Calculated properties

Q: What does DFT (LDA) give for Co5Pt2Cu (space group P3m1) (+1.5% biaxial strain in the (0001) plane, other dimensions held)?
A: The near-Fermi-level density of states (DOS, window half-width ≈ 0.2 eV) is 0.942 states/eV per atom, the spin polarization around the Fermi energy is -60.04 % and the maximum local spin moment is 1.843 μ_B.

Task: estimate the PBE0@PBE result for BeZn3S4 (space group P3m1).
Answer: computed band gap 4.56 eV

Q: What does DFT-PBE give for Pt3NiSi4 (space group Pmc21) (-0.75% biaxial strain in the (001) plane)?
A: The cell parameter a is 3.531 angstrom, the unit-cell edge length b is 11.80 angstrom, the c lattice constant is 5.567 angstrom, the calculated density is 10.83 g/cc, the avg. NN distance rNN is 2.384 angstrom and the shortest center-to-vertex distance in the Ni coordination polyhedron is 2.354 angstrom.

Task: estimate the SevenNet-0 (machine-learned potential) result for BAlN2 (space group P3m1).
Answer: enthalpy of formation -0.98 eV/atom

Q: What does DFT-HSE06 give for LaAlSe3 (space group I-4m2)?
A: The computed band gap is 0.59 eV.

Q: What does PET-OMAD-S (machine-learned potential) give for anatase hafnium oxide (space group I4_1/amd) (-3% biaxial strain in the (001) plane)?
A: The E(ε) − E(0) is 21.78 meV/atom and the ⟨σ∥⟩ (tension positive) is -8.517 GPa.

Task: estimate the r2SCAN+D3(BJ) result for ordered In0.25Sc0.75N (space group P-6m2) (+0.75% shear strain between [11-20] and [0001]).
Answer: CBM effective mass 0.29 m_0

Task: estimate the HSE06@PBE result for BiSbO4 (bismuth antimonate) (space group Cmmm) (-0.8% biaxial strain in the (001) plane).
Answer: computed lowest direct band-gap energy E_dir 2.885 eV

Q: What does DFT-PBE give for Hf3Ru2CoAs3 (space group Amm2)?
A: The near-Fermi-level density of states (DOS, window half-width ≈ 0.2 eV) is 0.532 states/eV per atom.

Q: What does DFT-PBEsol give for ThCu4Al8 (space group I4/mmm)?
A: The cell volume per atom is 15.3 Å³ per atom.

Task: estimate the revPBE result for ordered Sn0.5Ge0.5Se (space group Cm).
Answer: computed lowest direct band-gap energy E_dir 0.472 eV

Q: What does DFT (LDA) give for 2H-CuGaO2 (space group P63/mmc)?
A: The calculated density is 6.467 g/cc, the avg. NN distance rNN is 1.862 angstrom, the cell parameter a is 2.942 angstrom, the c lattice constant is 11.32 angstrom and the mean Ga-site bond distance (CN = 6) is 1.974 angstrom.
As measured, CuGaO2 (R-3m) has a density of 6.034 g/cm³ (X-ray).

Task: estimate the DFT-PBE result for Ga2InN3 (space group P-3m1) (-2% uniaxial strain along [11-20]).
Answer: cell parameter a 3.134 angstrom, c lattice constant 7.710 angstrom, calculated density 7.621 g/cc, avg. NN distance rNN 2.155 angstrom, shortest center-to-vertex distance in the In coordination polyhedron 2.301 angstrom and d_max from In to its first coordination shell 2.303 angstrom

Task: estimate the DFT-PBE result for tetragonal zinc phosphide.
Answer: computed band gap 0.32 eV
Measurements on Zn3P2 (P42/nmc) find a band gap of 1.5 eV (tetragonal, direct).

Q: What does DFT-PBEsol give for BaPbSn2O6 (space group Amm2) (-4.5% biaxial strain in the (100) plane)?
A: The cell volume per atom is 13.1 Å³ per atom.

Q: What does DFT-r2SCAN give for CoAu3Cu2Sn6 (space group P-3m1)?
A: The computed band gap is 0.00 eV.

Task: estimate the PET-MAD-S 1.6 (machine-learned potential) result for TiMo3N4 (space group P-6m2) (+1% biaxial strain in the (11-20) plane).
Answer: cell volume per atom 10.1 Å³ per atom

Task: estimate the GW (G₀W₀@PBEsol) result for ordered AlP0.5As0.5 (space group P3m1).
Answer: computed band gap 2.26 eV

Q: What does DFT (LDA) give for VFe4 (space group Fmmm)?
A: The near-Fermi-level density of states (DOS, window half-width ≈ 0.2 eV) is 0.763 states/eV per atom, the spin polarization around the Fermi energy is 29.18 % and the maximum local spin moment is 2.399 μ_B.

Q: What does DFT-PBE give for TiW2NbS8 (space group P3m1) (-1% biaxial strain in the (0001) plane)?
A: The near-Fermi-level density of states (DOS, window half-width ≈ 0.4 eV) is 0.287 states/eV per atom.

Task: estimate the RPBE+D3 result for Al4P3As (space group Amm2).
Answer: hole conductivity effective mass (directional harmonic mean) 0.340 m_0

Q: What does DFT-PBEsol give for LiTaO3 (space group Cmcm) (-3% biaxial strain in the (100) plane)?
A: The E(ε) − E(0) is 17.33 meV/atom and the ⟨σ∥⟩ (tension positive) is -6.809 GPa.

Task: estimate the DFT-PBE result for MnFeNi2P2 (space group Pmn2_1) (+2% uniaxial strain along [100]).
Answer: computed band gap 0.00 eV

Q: What does DFT (LDA) give for Ge7Si (space group Pmm2) (-1.5% biaxial strain in the (100) plane)?
A: The E(ε) − E(0) is 5.571 meV/atom and the ⟨σ∥⟩ (tension positive) is -2.817 GPa.